Simulation summary

Y₃Pd₂Zn₃ (P6̄2m) by r2SCAN meta-GGA -> yttrium 4d density of states at the Fermi energy per eV per yttrium atom 0.90, palladium 4d density of states at the Fermi energy per eV per palladium atom 0.093, zinc 3d density of states at the Fermi energy per eV per zinc atom 0.006
Sc₈Mg (Fmmm) by r2SCAN meta-GGA -> scandium 3d density of states at the Fermi energy per eV per scandium atom 0.68